First-principles data

| Formula | Symmetry | Functional | Result | measured |
|---|---|---|---|---|
| trigonal Mo₃CoNi₂Si₃ | P3m1 | MACE-MPA-0 (machine-learned potential) | Voigt–Reuss–Hill shear modulus 31.24 GPa; aggregate Young's modulus Y (VRH) 88.49 GPa; elastic constant C11 214.8 GPa; elastic constant C12 151.6 GPa; elastic constant C13 158.7 GPa; elastic constant C33 220.9 GPa | - |
| monoclinic Au₇Cu₂ | C2/m | MACE-MPA-0 (machine-learned potential) | Voigt–Reuss–Hill shear modulus 23.53 GPa; aggregate Young's modulus Y (VRH) 66.65 GPa; Poisson's ratio (Hill) 0.416; polycrystalline longitudinal elastic wave velocity vl 3.155 km/s; transverse elastic wave velocity in the polycrystal 1.196 km/s; θD from elastic constants 157.4 K | - |
| scheelite-type calcium molybdate | - | r²SCAN | Voigt–Reuss–Hill shear modulus 41.22 GPa; aggregate Young's modulus Y (VRH) 106.5 GPa; elastic constant C11 151.8 GPa; elastic constant C12 66.35 GPa; elastic constant C13 50.00 GPa | shear modulus 39.84 GPa (293 K, Hill average from single-crystal elastic constants), Young's modulus 103 GPa, C11 145 GPa (tetragonal 4/m, single crystal), C12 66 GPa (tetragonal 4/m, single crystal), C13 44.8 GPa (single crystal, 293 K) |
| rhombohedral Cd₇HgSeTe₇ | R3m | SevenNet-0 (machine-learned potential) | Voigt–Reuss–Hill shear modulus 10.06 GPa; aggregate Young's modulus Y (VRH) 27.55 GPa; elastic constant C11 50.93 GPa; elastic constant C12 28.26 GPa; elastic constant C13 25.67 GPa; elastic constant C33 53.98 GPa | - |